Computed values

optB86b-vdW gives the (111) surface plane of alpha′-Ag3In (9.6 Å slab) (remark: doubtful: the k-mesh, or the interpolation on it, may be too coarse) a density of states within about 0.2 eV of the Fermi energy of 0.410 states/eV per atom.

r2SCAN+rVV10 gives the (101) surface plane of tetragonal Ti2Co2Cu (P4/mbm) (10.5 Å slab) a density of states within about 0.2 eV of the Fermi energy of 0.691 states/eV per atom.

BEEF-vdW gives the (100) surface of LaGaAl3 (I4mm) (8.5 Å film) a density of states within about 0.2 eV of the Fermi energy of 0.485 states/eV per atom.

DFT-LDA gives InAu2Sb (Pmmn) a density of states within about 0.2 eV of the Fermi energy of 0.316 states/eV per atom.

HSE06 hybrid DFT gives the (001) surface of ScFe4P2 (P42/mnm) (8.8 Å film) a density of states within about 0.2 eV of the Fermi energy of 0.260 states/eV per atom, a spin polarisation of the electronic states near the Fermi level of -45.21 % and a largest on-site spin moment of 2.979 μ_B.

SOGGA predicts that monoclinic Mg2GaGe (P2_1/m) has a density of states within about 0.2 eV of the Fermi energy of 0.235 states/eV per atom.

r2SCAN+SOC gives the (010) surface plane of orthorhombic WMoGe4 (Cmmm) (8.2 Å slab) a density of states within about 0.2 eV of the Fermi energy of 0.567 states/eV per atom.

r2SCAN+D3(BJ) gives a two-dimensional structure of trigonal IrNi3Se8 (P-3m1) (thickness of 3 layers) a density of states within about 0.2 eV of the Fermi energy of 0.297 states/eV per atom.